DFT results

Within PBEsol, GeSi2O6 in No. 21 (remark: doubtful: it includes the strain energy of another functional's geometry) is found to have a ΔH_f of -2.34 eV/atom.
Within PBEsol, AlGaCu in No. 166 is found to have a ΔH_f of -0.15 eV/atom.
Pb2MnPr in No. 189 was studied in PBE, where its ΔH_f equals 0.02 eV/atom.
HfWC2 in No. 187 was studied in PET-OMat-S (machine-learned potential), where its ΔH_f equals -0.30 eV/atom.
NiCoFe2 in No. 65 was studied in TPSS (remark: doubtful: it includes the strain energy of another functional's geometry), where its ΔH_f equals 0.00 eV/atom.
Nb2LiCsO6 in No. 123 was studied in PBEsol, where its ΔH_f equals -2.44 eV/atom.
Hf2CTe2 in No. 139 was studied in PBE (remark: doubtful: it includes the strain energy of another functional's geometry), where its ΔH_f equals -0.52 eV/atom.
Al12MoWTi2 in No. 139 was studied in PBE (remark: doubtful: it includes the strain energy of another functional's geometry), where its ΔH_f equals -0.31 eV/atom.
Within PBEsol, NbIrSi in Pnma is found to have a ΔH_f of -0.92 eV/atom.
Within SevenNet-0 (machine-learned potential), Sn5Ge3O8 in No. 8 (remark: doubtful: it includes the strain energy of another functional's geometry) is found to have a ΔH_f of -1.20 eV/atom.
Within PET-MAD-S 1.6 (machine-learned potential), hexagonal BN (started as P63/mmc) (remark: doubtful: it includes the strain energy of another functional's geometry) is found to have a ΔH_f of -1.40 eV/atom. When it is measured, the formation enthalpy is -254 kJ/mol (hexagonal (graphite-like)).
Within PBEsol, CaSr3F8 in No. 221 (remark: doubtful: it includes the strain energy of another functional's geometry) is found to have a ΔH_f of -3.95 eV/atom.
AlIn2PSb2 in No. 119 was studied in PET-MAD-S 1.6 (machine-learned potential), where its ΔH_f equals -0.26 eV/atom.
Al2CoRu in No. 123 was studied in LDA, where its ΔH_f equals -0.66 eV/atom.
Within r²SCAN, Ge2SSe in R-3m is found to have a ΔH_f of -0.14 eV/atom.
Within MACE-MPA-0 (machine-learned potential), ScGa4InN6 in No. 156 is found to have a ΔH_f of -0.57 eV/atom.